Sn substituting for Si in Fe5Si (P-3m1) (1 in 6) was studied in PBEsol (remark: doubtful: the average over energy may be far from the value at the Fermi level itself, and can even change the other way), where its mean density of states in a window of roughly ±0.4 eV centred on EF equals 0.873 states/eV per atom and its electron spin polarization in an energy window around EF equals -1.11 %.

Within r²SCAN+D3(BJ)+SOC, Al1 Au1 Nb1 (P6̄m2) is found to have a mean density of states in a window of roughly ±0.4 eV centred on EF of 0.581 states/eV per atom.

Within LDA, NiSeS (P213) is found to have a mean density of states in a window of roughly ±0.4 eV centred on EF of 0.683 states/eV per atom.

Within HSE06, Ba1 La1 Sb1 (I4/mmm) is found to have a mean density of states in a window of roughly ±0.4 eV centred on EF of 0.885 states/eV per atom.

Within r²SCAN+SOC, a neutral Nb vacancy (site 1 of 2) in ZrNb3N4 (P-6m2) (32-atom cell) is found to have a mean density of states in a window of roughly ±0.4 eV centred on EF of 0.293 states/eV per atom.

A neutral Ti vacancy (site 1 of 2) in Ti4SnBiN2 (P-6m2) (32-atom cell) was studied in HSE06, where its mean density of states in a window of roughly ±0.4 eV centred on EF equals 0.484 states/eV per atom.

A Ti dopant on a Zr site (TiZr) in Be17 Zr2 (R3̄m) (sublattice concentration 1/4) was studied in r²SCAN+rVV10, where its mean density of states in a window of roughly ±0.4 eV centred on EF equals 0.161 states/eV per atom.

Within PBEsol, a Ta dopant on a Mo site (TaMo) in A15 Mo₃Ir (with 4.17% tantalum) (remark: doubtful: the cells may differ in a second way, such as a distortion that only some of them made, so their differences needn't come from the stated change) is found to have a mean density of states in a window of roughly ±0.4 eV centred on EF of 1.052 states/eV per atom.

Within OFR2, Mo1 Nb1 Sn4 (I4/mcm) is found to have a mean density of states in a window of roughly ±0.4 eV centred on EF of 0.597 states/eV per atom.

Within PBEsol, a Cu dopant on an Ag site (CuAg) in Ag1 Sn1 Y2 (P4/mmm) (sublattice concentration 1/8) is found to have a mean density of states in a window of roughly ±0.4 eV centred on EF of 0.777 states/eV per atom, an electron spin polarization in an energy window around EF of 4.31 %, a total spin magnetic moment of the cell of 2.535 Bohr magnetons and a maximum spin magnetic moment on a single atom of 0.102 Bohr magnetons.

Within WC, Co1 F6 Tl1 (R3̄) (remark: doubtful: the run may have ended in a false, metastable or unconverged electronic or spin state) is found to have a mean density of states in a window of roughly ±0.4 eV centred on EF of 0.484 states/eV per atom, an electron spin polarization in an energy window around EF of -69.06 % and a maximum spin magnetic moment on a single atom of 3.013 Bohr magnetons.

Ga3 Sn1 V12 (Pmmm) was studied in LDA, where its mean density of states in a window of roughly ±0.4 eV centred on EF equals 1.394 states/eV per atom.

Within PBEsol, Cu8 O7 (I4̄m2) (remark: doubtful: it relaxed to a cell whose proportions differ from the given one's by over 8%) is found to have a mean density of states in a window of roughly ±0.4 eV centred on EF of 0.608 states/eV per atom, an electron spin polarization in an energy window around EF of -2.72 % and a maximum spin magnetic moment on a single atom of 0.246 Bohr magnetons.

Within LAK, ordered Hf₀.₂₅Zr₀.₇₅N (C2/m) is found to have a mean density of states in a window of roughly ±0.4 eV centred on EF of 0.309 states/eV per atom.

A neutral Se vacancy (next to 3 Ti) in Hf3TiS4Se4 (P-3m1) (36-atom cell) was studied in rVV10, where its mean density of states in a window of roughly ±0.4 eV centred on EF equals 0.340 states/eV per atom.

Within BLYP, a Ga dopant on an Al site (GaAl) in Al1 Cu1 Ni1 Zr1 (F4̄3m) (sublattice concentration 1/8) is found to have a mean density of states in a window of roughly ±0.4 eV centred on EF of 0.471 states/eV per atom.